Computed values

With r2SCAN with semicore states, we obtain for an In atom (bonded to 5 O at 2.06 to 2.24 Å) in amorphous InZnO_x (In/Zn = 1/1) (sample 5, generated by quenching, no defect introduced) (remark: such values missed their lab check, which had only other elements; a learned potential made the glass) an indium-115 quadrupolar coupling C_Q of -151 MHz.
Calculations on interstitial N (1.2 Å outside the electrode's outer plane; nearest its centre are N at 0.0 Å, Pt at 2.0 Å and Pt at 2.0 Å) in a stack of monoclinic HfO2(010) film contacted on both sides by Pt(111) with PBEsol on r2SCAN geometries (remark: atoms' shifts narrowly missed their lab check; one small model of the interface) yield a defect-induced ΔEB(Pt 4f) (initial state, one atom 2.0 Å from the defect center, lower of 2 distinct values there) of 0.60 eV, an initial-state contribution to the defect-induced Pt 4f binding-energy shift ΔEB of an individual atom 2.0 Å from the defect center (algebraically higher of 2 distinct shifts at that distance) of 0.67 eV, a defect-induced initial-state Pt 4f core-level shift for one atom 2.1 Å from the defect center of 0.56 eV, a defect-induced initial-state Hf 4f core-level shift for one atom 2.4 Å from the defect center of 0.16 eV, a defect-induced initial-state Hf 4f core-level shift for one atom 2.7 Å from the defect center of 0.25 eV and a defect-induced initial-state O 1s core-level shift for one atom 3.0 Å from the defect center of -0.04 eV.
With PBEsol on r2SCAN+rVV10 geometries, we obtain for a polar Pca2_1 Hf0.5Zr0.5O2(001) slab between two VN(110) electrodes held at the same potential (8 cation planes thick, ordered alloy, rock-salt VN strained to fit the film, single domain, polarization counted from cubic fluorite) (remark: the same calculation in r2SCAN+rVV10 missed its lab check; the electrode is strained by up to 6.4%; an electrode reconstructed; an interface reacted; includes any change in the interface's bonding) a change in electron Schottky barrier height on polarization reversal (P away from minus toward the electrode) of 0.10 eV.
With LAK on r2SCAN geometries, we obtain for a Ga atom (with a share of the trapped electrons; neighbours O at 1.84, 1.86 and 1.94 Å; nearest metal In at 2.76 Å; 1.69 Å from the defect) at an O vacancy (charge 0; the missing O was bonded to 2 In, 1 Ga and 1 Zn; nearest metals In at 1.4 Å, Ga at 1.7 Å, In at 2.5 Å, Zn at 2.6 Å and In at 3.5 Å) in a-InGaZnO (In:Ga:Zn = 10:1:1) (remark: such values missed their lab check; a learned potential made the glass) a C_Q (e²qQ/h) of ⁷¹Ga of 19.3 MHz and an asymmetry ηQ of the quadrupole coupling tensor of 0.29.
With DD-RSH-CAM, we obtain for O-site B (B_O) in B-Nb2O5 [C2/c, #15] (Wyckoff position 8f, coordinated by 2 Nb at 1.94 Å on average) (remark: a lower state may be missing; an unsure finite-size correction) a trap level Et − Ev (5+/4+) of 3.71 eV and a trap depth Ec − Et (5+/4+) of 1.11 eV.
Calculations on the etch step (*O)2SiF(OH) + HF(g) + HF(g) → (*O)2SiF2 + HF(g) + H2O(g) (HF replacing OH, with a second HF as the proton's relay) on amorphous SiO2 with an OH coverage of 4.1 nm⁻² (four-coordinate silicon site, initial bond distances 1.59 Å to fluorine and 1.59, 1.61 and 1.63 Å to oxygen, 1.45 nm² cell) with rev-vdW-DF2//r2SCAN+rVV10 (remark: r2SCAN+rVV10 missed its lab check on barriers; one patch of a glass that a learned potential made; one site of one small amorphous model; the reference surface relaxed to a lower form; the surface is metastable, as it has a lower form) yield a reverse activation barrier relative to an intermediate of 0.68 eV.
With RPBE//rev-vdW-DF2, we obtain for the reaction CH3OH* → CH2OH* + H* on Ir(211) precovered with 1.6 (EtCp) per nm² (1.82 nm² cell) (remark: the barrier may be too high, as the path starts above the reactants' lowest state; any barrier to entering the layer is left out) an ETS − E(gas-phase reactant) of 0.48 eV.
Calculations on the band of the bend of OH bonded to Ga and Hf (the lower in wavenumber of 2 such; one mode per cell) at the reacting site after the step O-HfCl3* + H2O → O-HfCl2(OH)* + HCl (earlier: HfCl4 binds at O-H and loses Cl as HCl) on amorphous InGaZnO4 with 6.9 OH/nm² (1.2 nm² surface cell) with PBEsol (remark: not checked against measurements; one small patch, and a learned potential made the glass; other bonds also changed, which the equation doesn't show; the product may have lower forms; rough, from few k-points) yield an infrared intensity per cell, sum of the two in-plane polarizations of 620 km/mol.
With LAK on r2SCAN geometries, we obtain for an O atom (bonded to 1 Ga and 3 Zn; 3.03 Å from the defect) at interstitial H (charge +1; as a hydroxyl; nearest metals Ga at 2.4 Å, Ga at 2.5 Å, Zn at 2.8 Å, Zn at 2.8 Å and Ga at 3.0 Å) in amorphous GaZnO_x (Ga/Zn = 1/1) (remark: such values missed their lab check; a learned potential made the glass) a C_Q(¹⁷O) of -2.77 MHz.
With optB88-vdW//rev-vdW-DF2, we obtain for SiH3Cl* dissociation into SiH2Cl* and H* on the Si-terminated (112) surface of tetragonal WSi2 with 12.9 preadsorbed O atoms per nm² (supercell area of 1.24 nm²) (remark: not checked against measurements; the surface itself rearranges; it may split as it lands; may include a further rebuilding of the surface) a reaction energy for separately adsorbed reactants and products of -0.11 eV.
With DD-PBE0 on HSE06 geometries, we obtain for a pair made of Si-site P and Si-site vanadium in 4H-SiC (4H polytype, charge 0, spin 1, on the quasi-cubic site of Si and the quasi-cubic site of Si, about C1 symmetry, nucleus: P with 4 C at 1.76 to 1.83 Å, part of the defect, 3.11 Å from the atom with the most spin) a N↑ − N↓ in the atom's Voronoi cell of 0.013 electrons.
Calculations on a Ga atom (bonded to 4 O; to 5 O without the defect; 2.44 Å from the defect) at an O vacancy holding one H (charge +1; as H on metal; the missing O was bonded to 1 Ga and 2 Zn; nearest metals Zn at 1.7 Å, Zn at 1.9 Å, Ga at 2.4 Å, Zn at 2.8 Å and Zn at 2.8 Å) in amorphous GaZnO_x (Ga/Zn = 1/5) with LAK on r2SCAN geometries (remark: such values missed their lab check; a learned potential made the glass) yield a C_Q (e²qQ/h) of ⁷¹Ga of 18.3 MHz.
Calculations on the W–H complex (W_Hf–H_i) in HfZrO4 [Pc, #7] (spin state with total moment 1 μB for defect charge +2 and 2 μB for defect charge +1, metastable form of the defect at charge +1) with HISS (remark: the pair isn't bound at some charges; the host also self-traps holes; such values missed their lab check) yield a photon energy of vertical emission on hole capture at charge +1, if radiative of 2.71 eV and an optical ionization energy (vertical) for hole detrapping from charge +2 of 4.76 eV.
With LDA, we obtain for monolayer α-In2Se3-type Ga2S2Se whose planes run S, Ga, Se, Ga, S from the bottom (in a form with sixfold metals and the middle anion off-centre, on its own relaxed lattice) (remark: not checked against measurements; the gap closes away from the polar form, so it's sensitive to the k-mesh) a total energy referenced to the polar state of 47.55 meV per 5-atom cell.
Calculations on the band of the Ga-C stretch of CH3 bonded to Ga (one mode per cell) at the reacting site after the step GaMe3 → GaMe2* + Me* on clean (110) surface of molybdenum (1.1 nm² surface cell) with r2SCAN+rVV10 (remark: such values missed their lab check in r2SCAN+rVV10; the product may have lower forms) yield a wave number (harmonic) of 549 cm⁻¹ and a harmonic band position after H → D exchange of 505 cm⁻¹.
Calculations on the Sc–Ta complex (Sc_Hf–Ta_Hf) in o-HfO2 [Pca21, #29] (charge -1, spin 1/2, about C1 symmetry, nucleus: Hf with 7 O at 2.04 to 2.23 Å, 3.45 Å from the atom with the most spin) with r2SCAN on HSE06 geometries (remark: the electron may be partly the host's own) yield a N↑ − N↓ in the atom's Voronoi cell of 0.008 electrons.
Calculations on a metal with a share of the trapped electrons at an O vacancy holding one H (charge -1; with two electrons trapped on metals) in amorphous In-Zn oxide (In:Zn = 1:3) with r2SCAN (remark: such values missed their lab check; a learned potential made the glass; most sites may ionize in a larger cell; some sites aren't minima in HSE06; some sites include a lasting rearrangement of the glass; most sites are probably less stable than at charge +1) yield a mean ⁶⁷Zn abs(C_Q), 14 sites bonded to 3 O of 21.4 MHz.
With HSE06, we obtain for O_C + H near the SiO2/4H-SiC interface on the (11-20) face (d = 2.5 Å into 4H-SiC from interface 1) (remark: one site in one model; this method missed its lab check) a Fermi-contact term A_iso for Si-29, atom of highest spin density, q = 0 of -508.0 MHz.
Calculations on cubic zinc-blende AlN with 8.33% of the cations substituted by In and 8.33% by La (σ = 0, single SQS configuration, Al40In4La4N48) with HSE06 on r2SCAN+rVV10 geometries (remark: not checked against measurements) yield a valence band offset relative to the wurtzite phase (anion-aligned) of -0.25 eV and a conduction band edge position relative to the wurtzite conduction band edge, aligned at the anions of -0.24 eV.
With rev-vdW-DF2, we obtain for an ordered monolayer of the thiol C4H10S (R-SH → RS* + ½ H2, R = butyl) on (110) face of bare copper (3.72 molecules/nm², 1 per cell) (remark: this kind of calculation missed its lab check; without the metal adatoms that real thiolates bind; such tilts were far too large) a cant angle of the chains from the surface normal of 55 degrees.
Calculations on a Zn atom (bonded to 4 O at 1.90 to 2.12 Å) in amorphous GaZnO_x (Ga/Zn = 2/1) (sample 3, generated by quenching, no defect introduced) with LAK on r2SCAN geometries (remark: such values missed their lab check; a learned potential made the glass) yield a ⁶⁷Zn NMR quadrupolar coupling parameter C_Q of 30.5 MHz.
With PBE0-D3(BJ)//ωB97X-D3(BJ), we obtain for the gas-phase protolysis Sc(acac)3 + HCl → Sc(acac)2Cl + Hacac (Hacac: acetylacetone (enol), acac: acetylacetonate) (remark: the same calculation in ωB97M-V missed its lab check on transition metals' reaction enthalpies) a 298 K reaction enthalpy of 18.8 kJ/mol.
Calculations on the sublimation In2(C5H9O2)2(C4H9)4(s) → In2(C5H9O2)2(C4H9)4(g) (C5H9O2 has SMILES [O-]CC1CCCO1, C4H9 has SMILES [CH2-]C(C)C) (hypothetical P-1 molecular crystal with the packing of its Al counterpart, primitive cell with Z = 1) with rev-vdW-DF2 (remark: this method missed its lab check on differences between like compounds) yield a zero-point contribution to ΔH_sub of -3.7 kJ/mol.
Calculations on an O vacancy defect near the interface of an amorphous SiO2 film with a β-Ga2O3(-201) substrate (β-Ga2O3 side of interface 2, 1.7 Å deep, site bound to 3 Ga atoms) with HSE06 (remark: one site in one model; a metastable level; a nearby site is lower; a lower state of another sort isn't counted; includes a wider rearrangement of the stack; not converged with the cell's size; this method missed its lab check; includes rebonding) yield a vertical level above valence band of β-Ga2O3 (charge +1 to +2) of 1.23 eV, a reorganization energy in the final charge state, q = +1 → +2 of 1.76 eV and a 1D configuration coordinate offset ΔQ, charge states +2/+1 of 12.3 amu^½ Å.